First-principles data

With r²SCAN, we obtain for CaF4LaO4PZn (I-4) a magnetic moment of 0.00 μB per atom.

Calculations on Ga2Hg3S6 (C2) with r²SCAN yield a theoretical band gap of 1.22 eV.

Calculations on Ni4Si (I4/m) with r²SCAN yield a shear modulus of 70 GPa and a Young's modulus of 191 GPa.

With r²SCAN, we obtain for NiPdSi (P4/nmm) a formation energy of -0.65 eV per atom.

With r²SCAN, we obtain for Ca3Cl2Nb4O12 (C2/c) a density of 4.34 g/cm³, an energy above competing phases of 17 meV/atom and a cohesive energy of 6.32 eV/atom.

Calculations on Br2F6SiZr (P-421m) with HSE yield a theoretical least direct gap of 3.41 eV.

With r²SCAN, we obtain for a (100)-oriented surface of AuIn2PdRh (Cmmm) a surface energy of 1.10 J/m².

With r²SCAN, we obtain for FeRu6Ta5 (Immm) a theoretical band gap of 0.00 eV.